First-principles data

| Formula | Space group | System | Theory | Remark | top zone-centre optical mode [1/cm] |
|---|---|---|---|---|---|
| WCo2Ni2Al5 | R3m, no. 160 | - | PET-OMat-S (machine-learned potential) | without LO-TO splitting | 355 |
| C24H15F6O8PSe8 | P-1, no. 2 | - | SevenNet-l3i5+D3(BJ) (machine-learned potential) | without LO-TO splitting | 3537 |
| Fe4Cu3Pt2 | Imm2, no. 44 | - | EAM (force field) | doubtful: it relaxed to a cell whose proportions differ from the given one's by over 8%; without LO-TO splitting | 277 |
| BaAlCuS3 | Cmcm, no. 63 | - | PET-MAD-S 1.6 (machine-learned potential) | without LO-TO splitting | 342 |
| K3AsS4 | I-42m, no. 121 | - | PET-OMAD-S (machine-learned potential) | without LO-TO splitting | 402 |
| Cs2NaAgF6 | Fm-3m, no. 225 | - | DFT-PBEsol | without LO-TO splitting | 425 |
| rutile-type NiF2 | - | - | DFT-r2SCAN | without LO-TO splitting | 533 |
| KAuSe | P4/nmm | - | DFT-PBEsol | without LO-TO splitting | 148 |
| ZrPdAg | I4mm | - | DFT-PBEsol | without LO-TO splitting | 202 |
| Ce2IrGe | P21/m | - | SevenNet-0 (machine-learned potential) | without LO-TO splitting | 180 |
| Pb2SbTaO6 | R-3, no. 148 | at 6 GPa | DFT-r2SCAN | without LO-TO splitting | 773 |
| K2SrSb2O7 | I4/mmm, no. 139 | - | MACE-MPA-0 (machine-learned potential) | without LO-TO splitting | 694 |
| C8H2I4O4 | C2/m, no. 12 | - | rVV10 | without LO-TO splitting | 2721 |
| Ni9ZnSn2 | P4/mmm, no. 123 | - | PET-OMat-S (machine-learned potential) | without LO-TO splitting | 263 |
| C8H8Br4 | P21/c, no. 14 | at 1.5 GPa | PET-OMat-S+D3(BJ) (machine-learned potential) | without LO-TO splitting | 3057 |
| Nb4Pt2In5 | P2/m, no. 10 | - | PET-MAD-S 1.6 (machine-learned potential) | without LO-TO splitting | 218 |